crystal; symmetry; case; functional; result; lab value
VSb2Se7; P-1, #2; -; r²SCAN+rVV10; "ρ_calc 5.30 g cm⁻³; E_hull (compound itself excluded from the hull) 34 meV per atom; cohesive energy E_c 3.31 eV per atom"; -
Ca3Hf2O7; Cmc2_1, #36; -; DFT-r2SCAN; "ρ_calc 6.13 g cm⁻³; E_hull (compound itself excluded from the hull) 20 meV per atom; cohesive energy E_c 6.80 eV per atom"; -
Mg3Si4(BF4)6F16; P-3, #147; -; DFT-r2SCAN; "ρ_calc 2.38 g cm⁻³; E_hull (compound itself excluded from the hull) 6 meV per atom"; -
TaFeSi; Pnma; -; DFT-r2SCAN; "ρ_calc 10.75 g cm⁻³; E_hull (compound itself excluded from the hull) -63 meV per atom; cohesive energy E_c 6.29 eV per atom; electronic DOS g(E_F) 0.57 per eV per atom"; -
Ni5B3; P4/ncc, #130; -; DFT-r2SCAN; "ρ_calc 7.38 g cm⁻³; E_hull (compound itself excluded from the hull) 360 meV per atom; cohesive energy E_c 5.16 eV per atom; electronic DOS g(E_F) 0.66 per eV per atom"; -
V3Si2O5(OH)4; P31m, #157; -; r²SCAN+U; "ρ_calc 3.20 g cm⁻³; E_hull (compound itself excluded from the hull) 41 meV per atom"; -
Zr5Si4; Pnma, #62; -; DFT-r2SCAN; "ρ_calc 5.66 g cm⁻³; cohesive energy E_c 6.18 eV per atom; electronic DOS g(E_F) 0.432 per eV per atom"; Zr5Si4 (P41212): density 5.682 g/cm³ (X-ray)
Sn2VO6; Pbcn, #60; -; r²SCAN+U+rVV10; "ρ_calc 6.41 g cm⁻³; E_hull (compound itself excluded from the hull) 38 meV per atom"; -
Sc2In2N3; P-3m1, #164; spin polarization neglected; DFT-r2SCAN; "ρ_calc 5.20 g cm⁻³; cohesive energy E_c 5.11 eV per atom; electronic DOS g(E_F) 0.125 per eV per atom"; -
PdGaAl; F-43m; -; DFT-r2SCAN; "ρ_calc 6.57 g cm⁻³; E_hull (compound itself excluded from the hull) 77 meV per atom; cohesive energy E_c 4.05 eV per atom; electronic DOS g(E_F) 0.35 per eV per atom"; -
MgNiMnO4; C2/c, #15; -; r²SCAN+U; "ρ_calc 4.68 g cm⁻³; E_hull (compound itself excluded from the hull) 17 meV per atom"; -
RbCe3HgO7; C2/m, #12; -; DFT-r2SCAN; "ρ_calc 6.52 g cm⁻³; cohesive energy E_c 5.71 eV per atom"; -
V2WO7; P-1, #2; -; r²SCAN+U+rVV10; "ρ_calc 6.10 g cm⁻³; E_hull (compound itself excluded from the hull) 49 meV per atom"; V2WO7 (monoclinic, C2): density 5.41 g/cm³ (directly measured, not X-ray)
TiCu3Au2; P-62m, #189; -; DFT-r2SCAN; "ρ_calc 12.14 g cm⁻³; E_hull (compound itself excluded from the hull) 109 meV per atom; cohesive energy E_c 4.00 eV per atom; electronic DOS g(E_F) 0.79 per eV per atom"; -
LaMg2GaO5; Pmc2_1, #26; -; DFT-r2SCAN; "ρ_calc 5.66 g cm⁻³; E_hull (compound itself excluded from the hull) 92 meV per atom; cohesive energy E_c 5.59 eV per atom"; -
SrSnGe3; R-3m, #166; -; r²SCAN+rVV10; "ρ_calc 5.28 g cm⁻³; E_hull (compound itself excluded from the hull) 77 meV per atom; cohesive energy E_c 3.81 eV per atom; electronic DOS g(E_F) 0.10 per eV per atom"; -